First-principles data

With SevenNet-l3i5 (machine-learned potential), we obtain for Sn2Ge5Si (P3m1) (+1.12% shear strain between [11-20] and [1-100]) a ΔE vs. the undeformed cell of 0.226 meV/atom and a shear stress of 0.247 GPa. With MACE-MPA-0 (machine-learned potential), we obtain for Pt3Fe (P4/mmm) (+3.6% biaxial strain in the (001) plane) a ΔE vs. the undeformed cell of 31.32 meV/atom and an average in-plane stress (tensile positive) of 8.383 GPa. Calculations on Ag2ZnPbS4 (I-42m) (-1.2% biaxial strain in the (100) plane) with PBE yield a ΔE vs. the undeformed cell of 1.041 meV/atom and an average in-plane stress (tensile positive) of -0.552 GPa. Calculations on paraelectric LiNbO3 (R-3c) (+1.5% biaxial strain in the (0001) plane) with rev-vdW-DF2 yield a ΔE vs. the undeformed cell of 4.209 meV/atom and an average in-plane stress (tensile positive) of 4.042 GPa. With SevenNet-l3i5+D3(BJ) (machine-learned potential), we obtain for cubic SrTiO3 (No. 221) (uniaxial strain ε = +0.8% along [111]) a ΔE vs. the undeformed cell of 0.605 meV/atom and a stress along the uniaxial loading direction (positive for tension) of 2.010 GPa. Calculations on CSi7 (No. 38) (+1% uniaxial deformation along [010], cell otherwise fixed) with PET-OMat-S (machine-learned potential) yield a ΔE vs. the undeformed cell of 1.161 meV/atom and a stress along the uniaxial loading direction (positive for tension) of 2.110 GPa. With PET-OMat-S (machine-learned potential), we obtain for CaNiGeH (No. 129) (-0.5% isotropic strain within the (100) plane) a ΔE vs. the undeformed cell of 0.282 meV/atom and an average in-plane stress (tensile positive) of -0.562 GPa. With LDA, we obtain for Cs2CdSe2O6 (No. 166) (+1.5% (10-10) biaxial strain, out-of-plane dimension fixed) a ΔE vs. the undeformed cell of 2.321 meV/atom and an average in-plane stress (tensile positive) of 1.634 GPa. With PET-OMat-S (machine-learned potential), we obtain for intermetallic Co2CuAl3 (No. 12) (-1.2% isotropic strain within the (001) plane) a ΔE vs. the undeformed cell of 2.782 meV/atom and an average in-plane stress (tensile positive) of -2.983 GPa. Calculations on the scandium aluminum carbide ScAl3C3 (No. 194) (uniaxial strain ε = +1% along [0001]) with PBEsol yield a ΔE vs. the undeformed cell of 0.971 meV/atom and a stress along the uniaxial loading direction (positive for tension) of 2.813 GPa. Calculations on CuGa5Se8 (P-42m) (-3.6% uniaxial strain along [110], other dimensions held) with LDA yield a ΔE vs. the undeformed cell of 10.47 meV/atom and a stress along the uniaxial loading direction (positive for tension) of -4.308 GPa. Calculations on Pb4S2SeTe (No. 10) (-1.5% isotropic strain within the (001) plane) with PBE yield a ΔE vs. the undeformed cell of 3.145 meV/atom and an average in-plane stress (tensile positive) of -1.106 GPa.